Simulation summary

We ran RPBE on r²SCAN geometries on dissolved Ge in IrO2 (P42/mnm) (rich limits set by the pure elements or spontaneous vacancies, ignoring other compounds) (remark: the same calculation in r2SCAN missed its lab check) and found that its equilibrium activation energy for diffusion by the Ir vacancy mechanism, relative to its most stable site (Ir-rich limit) is 6.30 eV and its equilibrium activation energy Q for diffusion via Ir vacancies in the O-rich limit, measured from its lowest-energy site is 4.47 eV.